Calculated properties

Q: What does ωB97M-V//r2SCAN+rVV10 give for the reaction O-Hf(NEtMe)3* + NH3 → O-Hf(NH2)(NEtMe)2* + HNEtMe (co-reactant's ligand exchange; following O-H* + Hf(NEtMe)4 → O-Hf(NEtMe)3* + HNEtMe; the grafted Hf is bonded to one O and one OH of the surface) on α-cristobalite SiO2(101) with 4.9 single silanols per nm² (1.63 nm² cell) (remark: r2SCAN+rVV10 missed its lab check on barriers; a barrierless path may exist; a lower path may exist; other bonds change too)?
A: The ΔE‡ (from the adsorbed state) is 1.13 eV, the transition-state energy relative to the separated reactants is 0.41 eV and the reverse activation barrier measured from the adsorbed final state is 1.15 eV.

Task: estimate the RPBE//r2SCAN+rVV10 result for the reaction Ge2H6(g) + Cl* → GeH3* + GeH3Cl(g) (exchange with a surface group; the two bonds swap partners) at a surface Si atom on chlorine-passivated silicon (001) surface with 2×1 periodicity (2.36 nm² cell) (remark: not checked against measurements).
Answer: ΔE‡ (from the adsorbed state) 3.15 eV and transition-state energy relative to the separated reactants 3.31 eV